[r2SCAN+SOC] pyrite-type palladium dinitride (remark: The undoped crystal's own electrons and holes change the coefficient by 10 μV/K or more up to 10²⁰ per cm³ at 300 K, up to 10²¹ at 600 K and up to 10²¹ at 900 K, and the second set's often at heavier doping and lower temperature too. Those values hang on the gap, and on giving electrons and holes the same relaxation time. r2SCAN usually makes a gap too narrow. HSE06 gives these bands a gap of 0.16 eV): undoped conductivity over relaxation time (300 K) = 41 ×10¹⁸ per Ω m s, undoped conductivity over relaxation time (600 K) = 110 ×10¹⁸ per Ω m s, undoped conductivity over relaxation time (900 K) = 170 ×10¹⁸ per Ω m s
[r2SCAN+SOC] orthorhombic Ba4P2O [Cmce] (remark: The undoped crystal's own electrons and holes change the coefficient by 10 μV/K or more up to 10¹⁸ per cm³ at 900 K, and the second set's often at heavier doping and lower temperature too. Those values hang on the gap, and on giving electrons and holes the same relaxation time. r2SCAN usually makes a gap too narrow. HSE06 gives these bands a gap of 1.58 eV): undoped conductivity over relaxation time (a, 900 K) = 0.0059 ×10¹⁸ per Ω m s, undoped conductivity over relaxation time (b, 900 K) = 0.0021 ×10¹⁸ per Ω m s, undoped conductivity over relaxation time (c, 900 K) = 0.0062 ×10¹⁸ per Ω m s